When C on O's site in β-Ga2O3 (C2/m) (threefold (two tetrahedral Ga neighbors) O site, charge -1, 1 unpaired electron, no free-carrier scattering, 1e20 defects/cm³, averaged over directions) is calculated with r2SCAN + T-matrix and Boltzmann transport (remark: this method missed its lab check on dopants that give free carriers; leaves out scattering by the defect's spin or reorientation), the lattice thermal conductivity at 300 K with defect scattering from the mass difference only is 18.7 W m-1 K-1.
When an Ir_Ga center in zinc blende GaAs (charge +1, 1 unpaired electron, no free-carrier scattering, 1e20 defects/cm³) is calculated with HSE06 (partly with r2SCAN force constants) + T-matrix and Boltzmann transport (remark: the same calculation in r2SCAN missed its lab check on dopants that give free carriers; leaves out scattering by the defect's spin or reorientation; rough, as its electronic state depends on the k-points), the lattice thermal conductivity at 300 K with defect scattering from the mass difference only is 27.7 W m-1 K-1.